DFT results

crystal & case & method & remark & E_ads for reactive adsorption from the gas phase (negative if exothermic) [eV] \\
\hline
HCOOH adsorbed on the α-cristobalite SiO2 (101) surface with 2.4 OSiMe3 nm⁻² and 2.4 OH nm⁻² & coverage 0.61 per nm², reacted: C2H5O2 (with CH3 from the surface, on Si) & rev-vdW-DF2//r2SCAN+rVV10 & not checked against measurements; one of several forms of this termination; other products may be lower & -1.37 \\